Relaxed structures from a DFT study of Mo substituting for Si at the coincidence interface of Si-terminated CoSi2(111) with β-Si3N4(0001)

They can include metastable forms and reference structures, such as a clean host or a free molecule. Learned potentials proposed many of the starting structures, and made any amorphous part.

A periodic cell (Co20MoN32Si63), relaxed in r2SCAN with the first 26 atoms held:
116
Lattice="7.5171 0 0 -3.7586 6.51 0 3.7586 -2.17 27.2728" pbc="T T T"
Si 3.755 2.171 0.519
Si 0.167 2.176 0.615
Si -1.964 5.275 0.615
Si 1.785 5.571 0.615
Si 9.728 -1.459 23.218
Si 5.142 -1.187 23.218
Si 7.67 2.648 23.218
N -0.004 4.341 23.22
N 2.367 0.247 23.263
N 6.115 1.931 23.263
N 2.783 4.335 23.263
N 8.937 -1.884 24.659
N 5.17 -0.29 24.659
N 8.434 2.176 24.659
Si 2.268 1.125 24.775
Si 5.404 1.406 24.775
N 3.755 2.171 24.774
Si 3.593 3.982 24.775
Si 9.295 -1.256 26.278
Si 5.535 -0.913 26.278
Si 7.711 2.172 26.278
Si 3.755 2.171 26.638
Co 7.246 -2.151 27.038
Co 9.51 0.845 27.038
Co 5.784 1.308 27.038
Co -0.004 4.341 27.212
Si 3.7 0.014 2.103
Si 5.645 3.202 2.104
Si 1.914 3.29 2.104
Si 7.511 -0.001 2.194
Co 0.045 2.182 2.869
Co 3.755 2.169 2.858
Co -1.9 5.376 2.871
Co 1.84 5.462 2.871
Si 1.891 1.06 3.645
Si 5.649 1.111 3.644
Si 3.725 4.339 3.645
Si -0.005 4.341 3.652
Si -0.004 2.168 5.178
Si 3.751 2.167 5.158
Si -1.887 5.418 5.179
Si 1.868 5.425 5.179
Co 1.876 1.085 5.928
Co 5.625 1.084 5.927
Co 3.752 4.331 5.928
Co -0.007 4.336 5.957
Si 3.747 0.004 6.706
Si 7.509 -0.003 6.719
Si 5.628 3.245 6.707
Si 1.879 3.253 6.708
Si 1.855 1.105 8.219
Si 5.619 1.054 8.218
Si -0.008 4.334 8.242
Si 3.78 4.341 8.22
Co 3.699 -0.017 9.017
Co 7.511 -0.003 9.032
Co 5.666 3.211 9.019
Co 1.889 3.303 9.018
Si 3.751 2.166 9.705
Si 0.054 2.163 9.791
Si -1.92 5.37 9.791
Si 1.847 5.477 9.791
Si 3.594 -0.022 11.293
Si 5.728 3.123 11.294
Si 1.938 3.4 11.293
Mo 7.512 -0.002 11.39
Co 3.751 2.167 11.955
Co 5.508 -0.861 12.165
Co 0.254 2.162 12.166
Co 5.499 5.201 12.165
Si -0.005 4.338 12.583
Si 2.016 0.936 12.923
Si 5.687 1.279 12.922
Si 3.556 4.287 12.922
Si 5.237 -1.141 14.431
Si 0.146 2.538 14.432
Si 5.878 5.107 14.432
N 2.354 0.29 14.541
N 6.08 1.895 14.541
N -0.005 4.338 14.458
N 2.827 4.32 14.541
N 5.152 -0.245 15.933
N 0.964 2.165 15.933
N 5.145 4.586 15.933
Si 2.369 1.186 15.98
Si 5.297 1.461 15.98
N 3.754 2.169 15.985
Si 3.595 3.86 15.98
Si 5.134 -1.157 17.398
N 2.354 0.225 17.421
N 6.137 1.929 17.42
Si 0.183 2.637 17.398
N -0.005 4.339 17.386
N 2.771 4.354 17.421
Si 5.945 5.027 17.398
N 5.151 -0.218 18.858
Si 2.381 1.145 18.881
Si 5.328 1.493 18.881
N 0.987 2.154 18.858
N 3.754 2.17 18.89
Si 3.553 3.871 18.881
N 5.124 4.573 18.859
Si 9.697 -1.493 20.317
Si 5.128 -1.145 20.317
N 2.358 0.218 20.34
N 6.143 1.936 20.34
Si 7.713 2.638 20.317
N -0.004 4.34 20.311
N 2.763 4.355 20.34
N 5.157 -0.226 21.779
Si 2.376 1.158 21.799
Si 5.321 1.483 21.799
N 0.978 2.154 21.779
N 3.755 2.17 21.812
Si 3.567 3.871 21.799
N 5.129 4.583 21.779

A periodic cell (Co20MoN32Si63), relaxed in r2SCAN with the first 26 atoms held:
116
Lattice="7.5171 0 0 -3.7586 6.51 0 3.7586 -2.17 27.2728" pbc="T T T"
Si 3.755 2.171 0.519
Si 0.167 2.176 0.615
Si -1.964 5.275 0.615
Si 1.785 5.571 0.615
Si 9.728 -1.459 23.218
Si 5.142 -1.187 23.218
Si 7.67 2.648 23.218
N -0.004 4.341 23.22
N 2.367 0.247 23.263
N 6.115 1.931 23.263
N 2.783 4.335 23.263
N 8.937 -1.884 24.659
N 5.17 -0.29 24.659
N 8.434 2.176 24.659
Si 2.268 1.125 24.775
Si 5.404 1.406 24.775
N 3.755 2.171 24.774
Si 3.593 3.982 24.775
Si 9.295 -1.256 26.278
Si 5.535 -0.913 26.278
Si 7.711 2.172 26.278
Si 3.755 2.171 26.638
Co 7.246 -2.151 27.038
Co 9.51 0.845 27.038
Co 5.784 1.308 27.038
Co -0.004 4.341 27.212
Si 3.689 0.015 2.098
Si 5.634 3.199 2.101
Si 1.907 3.29 2.101
Si 7.5 -0.002 2.193
Co 0.035 2.176 2.864
Co 3.744 2.168 2.867
Co -1.916 5.379 2.865
Co 1.83 5.463 2.863
Si 1.88 1.062 3.646
Si 5.634 1.11 3.644
Si -0.02 4.34 3.625
Si 3.712 4.338 3.637
Si -0.028 2.162 5.17
Si 3.731 2.164 5.174
Si -1.916 5.422 5.168
Si 1.844 5.426 5.162
Co 1.849 1.086 5.938
Co 5.611 1.075 5.932
Co -0.039 4.335 5.909
Co 3.725 4.339 5.918
Si 3.723 -0.008 6.685
Si 7.485 -0.005 6.71
Si 5.603 3.248 6.702
Si 1.842 3.267 6.676
Si 1.813 1.132 8.217
Si 5.582 1.058 8.219
Si -0.078 4.333 8.206
Si 3.744 4.351 8.204
Co 3.65 -0.023 8.984
Co 7.501 0 9.03
Co 5.601 3.203 9.021
Co 1.833 3.341 8.973
Si 3.665 2.155 9.688
Si 0.015 2.163 9.802
Si -1.949 5.367 9.793
Si 1.831 5.528 9.775
Si 1.89 3.491 11.202
Si 3.561 0.018 11.26
Si 7.512 0.014 11.384
Mo 5.534 3.075 11.371
Co 3.476 2.174 11.969
Co 5.507 -0.837 12.129
Co 0.328 2.167 12.175
Co 5.482 5.204 12.165
Si -0.001 4.357 12.556
Si 3.53 4.317 12.886
Si 1.921 0.8 12.965
Si 5.751 1.216 12.975
Si 5.255 -1.117 14.419
Si 0.193 2.536 14.434
N 0.012 4.348 14.423
Si 5.888 5.105 14.439
N 2.858 4.36 14.53
N 2.36 0.277 14.582
N 6.15 1.844 14.575
N 5.146 -0.249 15.938
N 1.005 2.196 15.946
N 5.169 4.569 15.935
Si 2.394 1.196 15.999
Si 5.325 1.452 15.997
N 3.784 2.173 15.971
Si 3.61 3.865 15.971
Si 5.144 -1.159 17.4
N 2.364 0.228 17.43
N 6.161 1.921 17.432
Si 0.202 2.642 17.407
N 0.006 4.34 17.392
N 2.786 4.356 17.414
Si 5.958 5.028 17.402
N 5.16 -0.22 18.86
Si 2.392 1.146 18.89
Si 5.341 1.49 18.887
N 1.002 2.159 18.867
N 3.767 2.169 18.886
Si 3.563 3.871 18.879
N 5.133 4.574 18.859
Si 9.703 -1.493 20.32
Si 5.134 -1.147 20.318
N 2.365 0.218 20.345
N 6.151 1.936 20.344
Si 7.72 2.639 20.322
N 0.001 4.34 20.313
N 2.769 4.354 20.337
N 5.16 -0.227 21.778
Si 2.379 1.159 21.802
Si 5.324 1.482 21.8
N 0.982 2.156 21.782
N 3.758 2.171 21.811
Si 3.569 3.871 21.8
N 5.131 4.583 21.778

A periodic cell (Co20MoN32Si63), relaxed in r2SCAN with the first 26 atoms held:
116
Lattice="7.5171 0 0 -3.7586 6.51 0 3.7586 -2.17 27.2728" pbc="T T T"
Si 3.755 2.171 0.519
Si 0.167 2.176 0.615
Si -1.964 5.275 0.615
Si 1.785 5.571 0.615
Si 9.728 -1.459 23.218
Si 5.142 -1.187 23.218
Si 7.67 2.648 23.218
N -0.004 4.341 23.22
N 2.367 0.247 23.263
N 6.115 1.931 23.263
N 2.783 4.335 23.263
N 8.937 -1.884 24.659
N 5.17 -0.29 24.659
N 8.434 2.176 24.659
Si 2.268 1.125 24.775
Si 5.404 1.406 24.775
N 3.755 2.171 24.774
Si 3.593 3.982 24.775
Si 9.295 -1.256 26.278
Si 5.535 -0.913 26.278
Si 7.711 2.172 26.278
Si 3.755 2.171 26.638
Co 7.246 -2.151 27.038
Co 9.51 0.845 27.038
Co 5.784 1.308 27.038
Co -0.004 4.341 27.212
Si 3.696 0.019 2.099
Si 5.637 3.203 2.098
Si 1.91 3.292 2.1
Si 7.504 0.001 2.194
Co 0.039 2.181 2.861
Co 3.749 2.173 2.863
Co -1.911 5.381 2.862
Co 1.837 5.465 2.867
Si 1.886 1.065 3.638
Si 5.641 1.115 3.643
Si -0.013 4.343 3.627
Si 3.719 4.341 3.644
Si -0.013 2.172 5.163
Si 3.74 2.173 5.164
Si -1.903 5.423 5.162
Si 1.858 5.435 5.169
Co 1.86 1.083 5.92
Co 5.622 1.094 5.929
Co -0.025 4.343 5.916
Co 3.74 4.345 5.932
Si 3.737 0.004 6.675
Si 7.498 0.004 6.701
Si 1.858 3.259 6.669
Si 5.619 3.257 6.697
Si 1.83 1.107 8.21
Si 5.609 1.068 8.22
Si -0.043 4.336 8.208
Si 3.752 4.341 8.229
Co 3.699 -0.01 8.963
Co 7.494 0 9.01
Co 5.632 3.229 9.011
Co 1.848 3.3 8.954
Si 3.721 2.159 9.684
Si 0.002 2.155 9.772
Si -1.913 5.412 9.765
Si 1.837 5.479 9.756
Si 1.881 3.32 11.174
Si 3.646 -0.001 11.26
Si 7.527 0.001 11.329
Si 5.637 3.156 11.281
Co 3.688 2.174 11.959
Co 5.572 -0.947 12.121
Co 0.183 2.134 12.106
Co 5.542 5.274 12.091
Si -0.009 4.324 12.508
Si 1.997 0.947 12.894
Si 5.617 1.246 12.867
Mo 3.581 4.27 12.886
Si 0.112 2.485 14.382
N -0.037 4.317 14.369
Si 5.829 5.092 14.433
Si 1.466 5.339 14.435
N 2.323 0.274 14.521
N 6.047 1.835 14.506
N 2.792 4.289 14.66
N 5.124 -0.272 15.932
N 0.937 2.151 15.904
Si 2.345 1.17 15.966
Si 5.282 1.431 15.97
N 3.74 2.142 16.008
N 5.152 4.559 15.962
Si 3.605 3.832 16.05
Si 5.132 -1.175 17.407
N 2.339 0.217 17.417
N 6.13 1.906 17.407
Si 0.173 2.62 17.382
N -0.005 4.322 17.385
Si 5.95 5.018 17.415
N 2.772 4.345 17.465
N 0.981 2.144 18.849
N 5.143 -0.227 18.86
Si 2.376 1.139 18.877
Si 5.325 1.483 18.878
N 3.752 2.162 18.899
Si 3.558 3.863 18.912
N 5.13 4.56 18.874
Si 9.702 -1.497 20.325
Si 5.127 -1.149 20.322
N 2.356 0.215 20.34
N 6.143 1.929 20.335
Si 7.713 2.632 20.311
N -0.002 4.334 20.314
N 2.762 4.354 20.357
N 5.155 -0.226 21.78
Si 2.375 1.157 21.798
Si 5.322 1.481 21.798
N 0.976 2.151 21.776
N 3.755 2.168 21.815
Si 3.57 3.868 21.808
N 5.131 4.579 21.784

A periodic cell (Co20MoN32Si63), relaxed in r2SCAN with the first 26 atoms held:
116
Lattice="7.5171 0 0 -3.7586 6.51 0 3.7586 -2.17 27.2728" pbc="T T T"
Si 3.755 2.171 0.519
Si 0.167 2.176 0.615
Si -1.964 5.275 0.615
Si 1.785 5.571 0.615
Si 9.728 -1.459 23.218
Si 5.142 -1.187 23.218
Si 7.67 2.648 23.218
N -0.004 4.341 23.22
N 2.367 0.247 23.263
N 6.115 1.931 23.263
N 2.783 4.335 23.263
N 8.937 -1.884 24.659
N 5.17 -0.29 24.659
N 8.434 2.176 24.659
Si 2.268 1.125 24.775
Si 5.404 1.406 24.775
N 3.755 2.171 24.774
Si 3.593 3.982 24.775
Si 9.295 -1.256 26.278
Si 5.535 -0.913 26.278
Si 7.711 2.172 26.278
Si 3.755 2.171 26.638
Co 7.246 -2.151 27.038
Co 9.51 0.845 27.038
Co 5.784 1.308 27.038
Co -0.004 4.341 27.212
Si 3.704 0.015 2.103
Si 5.645 3.203 2.104
Si 1.916 3.289 2.104
Si 7.513 -0.001 2.198
Co 0.046 2.177 2.866
Co 3.757 2.169 2.866
Co -1.901 5.379 2.868
Co 1.847 5.463 2.868
Si -0.002 4.34 3.635
Si 1.894 1.061 3.654
Si 5.65 1.112 3.655
Si 3.728 4.338 3.656
Si 0.005 2.162 5.167
Si 3.757 2.168 5.166
Si -1.89 5.421 5.167
Si 1.88 5.432 5.167
Co 1.882 1.082 5.95
Co -0.002 4.337 5.925
Co 5.635 1.088 5.95
Co 3.753 4.334 5.952
Si 3.755 0.012 6.71
Si 7.515 -0.002 6.713
Si 1.889 3.246 6.71
Si 5.624 3.245 6.712
Si -0.003 4.337 8.118
Si 1.893 1.105 8.23
Si 5.61 1.087 8.23
Si 3.769 4.314 8.231
Co 3.734 -0.011 9.036
Co 7.517 -0.001 9.035
Co 5.656 3.237 9.041
Co 1.882 3.279 9.036
Si 0.021 2.051 9.735
Si 3.756 2.168 9.742
Si -1.993 5.464 9.734
Si 1.97 5.5 9.727
Mo 0 4.339 10.615
Si 7.511 -0.002 11.455
Si 3.589 0.077 11.456
Si 5.648 3.078 11.461
Si 2.023 3.348 11.459
Co 3.757 2.167 11.999
Co 5.562 -0.869 12.144
Co 0.22 2.115 12.147
Co 5.476 5.256 12.145
Si 1.921 0.939 12.975
Si 5.735 1.195 12.975
Si 3.607 4.369 12.972
Si 0.144 2.608 14.421
Si -1.575 5.08 14.42
Si 1.424 5.333 14.423
N 2.329 0.287 14.548
N 6.102 1.876 14.547
N -0.002 4.341 14.459
N 2.838 4.349 14.546
N 5.131 -0.252 15.926
N 0.97 2.191 15.925
N 5.167 4.573 15.924
Si 2.36 1.195 15.982
Si 5.299 1.45 15.982
N 3.756 2.171 15.972
Si 3.609 3.868 15.981
Si 5.133 -1.157 17.395
N 2.347 0.229 17.419
N 6.142 1.922 17.419
Si 0.186 2.642 17.395
N -0.003 4.341 17.419
N 2.778 4.362 17.418
Si 5.949 5.027 17.395
N 5.153 -0.217 18.859
Si 2.381 1.146 18.879
Si 5.33 1.493 18.879
N 0.989 2.155 18.859
N 3.755 2.171 18.888
Si 3.555 3.874 18.879
N 5.125 4.575 18.859
Si 9.699 -1.492 20.315
Si 5.128 -1.145 20.316
N 2.36 0.219 20.34
N 6.143 1.938 20.34
Si 7.715 2.64 20.316
N -0.003 4.341 20.321
N 2.763 4.355 20.34
N 5.159 -0.226 21.78
Si 2.376 1.158 21.797
Si 5.321 1.483 21.797
N 0.978 2.154 21.78
N 3.755 2.171 21.815
Si 3.568 3.872 21.797
N 5.129 4.585 21.78

A slab (Co20MoN32Si63), relaxed in r2SCAN with the first 26 atoms held:
116
Lattice="7.5171 0 0 -3.7586 6.51 0 0 0 38.84" pbc="T T F"
Si 0.153 2.648 15.513
N -0.004 4.341 15.516
Si -1.548 5.051 15.513
Si 1.383 5.323 15.513
N 2.367 0.247 15.559
N 6.115 1.93 15.559
N 2.783 4.335 15.559
N 0.917 2.176 16.954
N -2.339 4.626 16.954
N 1.41 6.22 16.954
Si 2.268 1.125 17.071
Si 5.404 1.406 17.071
N 3.755 2.171 17.07
Si 3.593 3.981 17.071
Si 0.194 2.171 18.574
Si -1.982 5.254 18.574
Si 1.775 5.597 18.574
Si 3.755 2.171 18.934
Co 1.993 0.845 19.334
Co 5.784 1.308 19.334
Co 3.487 4.359 19.334
Co -0.004 4.341 19.508
Si 7.513 0.001 20.088
Si 3.926 0.006 20.184
Si 1.795 3.105 20.184
Si 5.544 3.401 20.184
N -0.004 4.341 6.496
N 2.316 0.265 6.724
N 6.125 1.877 6.724
N 2.824 4.37 6.724
Si -0.029 2.67 6.977
Si -1.438 5.198 6.977
Si 1.456 5.154 6.977
Si 2.369 1.163 8.144
Si 5.321 1.474 8.144
Si 3.576 3.875 8.144
N 3.755 2.171 8.185
N 1.012 2.252 8.243
N -2.32 4.505 8.243
N 1.297 6.265 8.243
N 2.315 0.241 9.672
N 6.146 1.888 9.672
Si 0.178 2.627 9.723
N -0.004 4.341 9.678
N 2.804 4.383 9.672
Si -1.578 5.04 9.723
Si 1.39 5.355 9.723
Si 2.382 1.146 11.143
Si 5.329 1.494 11.143
N 3.755 2.171 11.148
Si 3.554 3.872 11.143
N 0.991 2.161 11.164
N -2.388 4.569 11.164
N 1.386 6.292 11.164
N 2.36 0.224 12.618
N 6.138 1.936 12.618
Si 0.192 2.638 12.617
N -0.004 4.341 12.608
N 2.766 4.352 12.618
Si -1.576 5.023 12.617
Si 1.374 5.362 12.617
Si 2.376 1.156 14.087
Si 5.323 1.484 14.086
N 0.976 2.151 14.074
N 3.755 2.171 14.098
Si 3.566 3.872 14.087
N -2.389 4.587 14.074
N 1.403 6.284 14.074
Si 1.887 1.03 21.671
Si 5.675 1.131 21.675
Si 3.699 4.36 21.675
Si -0.007 4.345 21.768
Co 3.807 0.013 22.446
Co 7.511 0.003 22.443
Co 1.854 3.204 22.441
Co 5.599 3.302 22.45
Si -0.038 2.17 23.23
Si 3.754 2.173 23.224
Si 1.891 5.396 23.215
Si -1.871 5.455 23.232
Si -0.003 0.007 24.753
Si 3.756 0.007 24.755
Si 1.866 3.244 24.752
Si 5.624 3.267 24.768
Co -0.016 2.173 25.526
Co 3.75 2.174 25.528
Co -1.884 5.436 25.528
Co 1.877 5.422 25.494
Si 1.869 1.092 26.298
Si 5.63 1.069 26.308
Si 0.008 4.353 26.311
Si 3.74 4.354 26.308
Si 0.003 2.165 27.821
Si 3.732 2.165 27.826
Si 1.871 5.43 27.817
Si -1.888 5.451 27.821
Co 1.869 1.09 28.601
Co 5.625 1.09 28.62
Co -0.008 4.344 28.62
Co 3.75 4.343 28.619
Si 1.869 3.265 29.401
Mo 5.63 3.262 29.445
Si -0.005 6.508 29.4
Si 3.742 6.509 29.399
Si 1.869 1.089 30.897
Si 5.627 1.058 30.963
Si 0.018 4.359 30.964
Si 3.72 4.359 30.964
Co 3.742 0.009 31.701
Co 7.511 0.009 31.699
Co 1.869 3.255 31.702
Co 5.628 3.26 31.754
Si -0.014 2.18 32.377
Si 3.752 2.18 32.377
Si -1.89 5.428 32.377
Si 1.869 5.434 32.392

A slab (Co20MoN32Si63), relaxed in r2SCAN with the first 26 atoms held:
116
Lattice="7.5171 0 0 -3.7586 6.51 0 0 0 38.84" pbc="T T F"
Si 0.153 2.648 15.513
N -0.004 4.341 15.516
Si -1.548 5.051 15.513
Si 1.383 5.323 15.513
N 2.367 0.247 15.559
N 6.115 1.93 15.559
N 2.783 4.335 15.559
N 0.917 2.176 16.954
N -2.339 4.626 16.954
N 1.41 6.22 16.954
Si 2.268 1.125 17.071
Si 5.404 1.406 17.071
N 3.755 2.171 17.07
Si 3.593 3.981 17.071
Si 0.194 2.171 18.574
Si -1.982 5.254 18.574
Si 1.775 5.597 18.574
Si 3.755 2.171 18.934
Co 1.993 0.845 19.334
Co 5.784 1.308 19.334
Co 3.487 4.359 19.334
Co -0.004 4.341 19.508
Si 7.513 0.001 20.088
Si 3.926 0.006 20.184
Si 1.795 3.105 20.184
Si 5.544 3.401 20.184
N -0.003 4.341 6.493
N 2.316 0.265 6.721
N 6.125 1.878 6.721
N 2.824 4.371 6.721
Si -0.029 2.671 6.975
Si -1.437 5.199 6.975
Si 1.456 5.154 6.974
Si 2.369 1.164 8.141
Si 5.321 1.474 8.141
Si 3.576 3.875 8.141
N 3.755 2.171 8.182
N 1.012 2.252 8.241
N -2.32 4.505 8.241
N 1.297 6.265 8.241
N 2.315 0.242 9.67
N 6.146 1.889 9.67
Si 0.178 2.627 9.721
N -0.003 4.341 9.675
N 2.804 4.383 9.67
Si -1.578 5.04 9.721
Si 1.39 5.355 9.721
Si 2.382 1.146 11.141
Si 5.329 1.494 11.141
N 3.755 2.171 11.145
Si 3.554 3.872 11.141
N 0.991 2.162 11.162
N -2.388 4.569 11.162
N 1.386 6.292 11.162
N 2.36 0.224 12.617
N 6.138 1.936 12.617
Si 0.192 2.638 12.616
N -0.004 4.341 12.606
N 2.766 4.353 12.617
Si -1.577 5.023 12.616
Si 1.374 5.362 12.616
Si 2.376 1.156 14.086
Si 5.323 1.484 14.086
N 0.975 2.152 14.073
N 3.755 2.171 14.097
Si 3.565 3.872 14.086
N -2.389 4.587 14.073
N 1.402 6.284 14.073
Si 1.886 1.031 21.673
Si 5.676 1.132 21.671
Si 3.697 4.362 21.672
Si -0.005 4.346 21.767
Co 3.808 0.014 22.446
Co 7.511 0.004 22.444
Co 1.855 3.205 22.444
Co 5.598 3.303 22.447
Si -0.038 2.172 23.227
Si 3.754 2.174 23.221
Si 1.891 5.4 23.226
Si -1.868 5.458 23.227
Si -0.006 0.01 24.754
Si 3.763 0.011 24.76
Si 1.868 3.256 24.759
Si 5.626 3.274 24.761
Co -0.015 2.18 25.513
Co 3.752 2.18 25.521
Co -1.881 5.444 25.513
Co 1.878 5.427 25.511
Si 1.865 1.096 26.296
Si 5.636 1.087 26.295
Si -0.006 4.351 26.323
Si 3.756 4.357 26.294
Si -0.009 2.183 27.816
Si 3.751 2.184 27.817
Si -1.881 5.438 27.817
Si 1.872 5.435 27.815
Co 1.877 1.101 28.597
Co 5.624 1.098 28.597
Co 3.755 4.347 28.596
Co -0.006 4.351 28.641
Si -0.007 0.011 29.395
Si 3.75 0.017 29.383
Si 1.881 3.264 29.382
Si 5.625 3.262 29.384
Si 1.897 1.112 30.899
Si 5.606 1.112 30.899
Si 3.753 4.324 30.897
Mo -0.006 4.35 31.041
Co -0.007 0.014 31.701
Co 3.751 0.028 31.709
Co 1.891 3.259 31.71
Co 5.614 3.259 31.71
Si -0.006 2.113 32.357
Si 3.754 2.178 32.391
Si -1.947 5.474 32.351
Si 1.933 5.474 32.351

A slab (Co20MoN32Si63), relaxed in r2SCAN with the first 26 atoms held:
116
Lattice="7.5171 0 0 -3.7586 6.51 0 0 0 38.84" pbc="T T F"
Si 0.153 2.648 15.513
N -0.004 4.341 15.516
Si -1.548 5.051 15.513
Si 1.383 5.323 15.513
N 2.367 0.247 15.559
N 6.115 1.93 15.559
N 2.783 4.335 15.559
N 0.917 2.176 16.954
N -2.339 4.626 16.954
N 1.41 6.22 16.954
Si 2.268 1.125 17.071
Si 5.404 1.406 17.071
N 3.755 2.171 17.07
Si 3.593 3.981 17.071
Si 0.194 2.171 18.574
Si -1.982 5.254 18.574
Si 1.775 5.597 18.574
Si 3.755 2.171 18.934
Co 1.993 0.845 19.334
Co 5.784 1.308 19.334
Co 3.487 4.359 19.334
Co -0.004 4.341 19.508
Si 7.513 0.001 20.088
Si 3.926 0.006 20.184
Si 1.795 3.105 20.184
Si 5.544 3.401 20.184
N -0.004 4.341 6.497
N 2.316 0.265 6.724
N 6.125 1.878 6.724
N 2.824 4.37 6.724
Si -0.029 2.67 6.978
Si -1.438 5.198 6.978
Si 1.456 5.154 6.978
Si 2.369 1.163 8.144
Si 5.32 1.474 8.144
Si 3.575 3.875 8.144
N 3.755 2.171 8.186
N 1.012 2.252 8.244
N -2.32 4.505 8.244
N 1.297 6.265 8.244
N 2.315 0.241 9.672
N 6.145 1.888 9.672
Si 0.178 2.627 9.724
N -0.004 4.341 9.679
N 2.804 4.382 9.672
Si -1.578 5.04 9.724
Si 1.39 5.355 9.724
Si 2.382 1.146 11.143
Si 5.329 1.494 11.143
N 3.755 2.171 11.148
Si 3.554 3.872 11.143
N 0.991 2.161 11.164
N -2.389 4.569 11.165
N 1.387 6.292 11.164
N 2.36 0.224 12.619
N 6.138 1.936 12.619
Si 0.191 2.637 12.618
N -0.004 4.341 12.608
N 2.766 4.352 12.619
Si -1.576 5.023 12.618
Si 1.374 5.361 12.618
Si 2.377 1.156 14.087
Si 5.322 1.484 14.087
N 0.975 2.151 14.074
N 3.755 2.171 14.099
Si 3.566 3.872 14.087
N -2.39 4.587 14.074
N 1.403 6.284 14.074
Si 1.884 1.03 21.674
Si 5.676 1.129 21.671
Si 3.699 4.359 21.676
Si -0.005 4.342 21.767
Co 3.806 0.009 22.438
Co 7.511 0.002 22.447
Co 1.854 3.205 22.446
Co 5.601 3.299 22.447
Si -0.037 2.167 23.23
Si 3.755 2.17 23.221
Si 1.891 5.399 23.228
Si -1.871 5.454 23.228
Si 3.761 0.002 24.745
Si 1.871 3.249 24.756
Si 5.621 3.267 24.755
Si 3.751 6.508 24.754
Co -0.016 2.171 25.527
Co 3.751 2.161 25.521
Co -1.875 5.439 25.522
Co 1.868 5.424 25.521
Si 1.881 1.083 26.31
Si 5.619 1.075 26.309
Si 3.755 4.342 26.264
Si -0.007 4.354 26.313
Si -0.01 2.173 27.748
Si 3.75 2.135 27.806
Si -1.857 5.442 27.805
Si 1.844 5.438 27.804
Co 3.753 4.335 28.561
Co 1.877 1.083 28.651
Co 5.622 1.079 28.65
Co -0.008 4.346 28.655
Si 1.972 3.312 29.304
Si 5.53 3.31 29.305
Si 3.751 6.39 29.297
Si -0.009 6.508 29.452
Mo -0.009 2.163 30.298
Si 3.751 4.341 30.911
Si 2.006 1.014 31.057
Si 5.494 1.013 31.056
Si -0.007 4.489 31.054
Co 1.904 3.276 31.636
Co 5.598 3.274 31.637
Co 3.75 6.478 31.628
Co -0.01 6.508 31.952
Si 3.751 2.266 32.428
Si -1.974 5.38 32.424
Si 1.957 5.381 32.424
